## InAg₄ [Ccce]
DFT-PBE results
E_form: 0.1 eV atom⁻¹

## 3R-MoTe2 [R3m]
HSE06@PBE results
calculated bandgap: 1.1 eV
lab value: MoTe2 (P63/mmc): band gap 1.04 eV (unstrained, layered flake in photodetector)

## Cu2InGaSe4 [I-4], +2% biaxial strain in the (001) plane, other dimensions held
DFT-PBE results
ΔE vs. the undeformed cell: 6.569 meV/atom
⟨σ∥⟩ (tension positive): 2.232 GPa

## ordered BiSbSe₁.₅Te₁.₅ [R3m]
PBE+D4 results
atomic volume: 30 Å³/atom

## ordered MnHf₀.₅Ti₀.₅O₃ [R3], (0001) biaxial strain, ε = +1%
DFT (LDA) results
ε⊥ (normal to the (0001) plane): -1.029 %

## SrCaTi2O6 [P4mm]
DFT (r2SCAN) results
electron effective mass m*: 0.61 m0

## ordered Cs₂Hg₀.₅Cd₀.₅Te [R3̄m], (0001) biaxial strain, ε = -1%
HSE06@PBE results
calculated bandgap: 2.3 eV

## RuFe [Fd3̄m]
DFT (LDA) results
remark: not the ground state
magnetic moment per atom: 0.0 μB per atom

## BiLi₃O₄ [Pmn2₁]
DFT-PBEsol results
harmonic average of the effective mass of holes over crystal directions: 1.062 m0

## HfWTi2O8 [P-4m2]
DFT-PBE results
atomic volume: 13 Å³/atom

## CsGeI₂Br [Pmmm], (001) biaxial strain, ε = +1.6%
DFT-PBEsol results
unit-cell edge length a: 4.402 angstrom
b-axis lattice constant: 5.548 angstrom
length of lattice vector c: 7.873 angstrom
D_calc: 4.657 g/cm3
mean nearest-neighbour (NN) spacing: 3.098 angstrom
distance from iodine to the closest atom in its first coordination shell: 3.002 angstrom

## RuSr₂O₂S₂ [Imm2], ε = +1.5% along [001], all other strain components zero
DFT-PBE results
calculated bandgap: 0.0 eV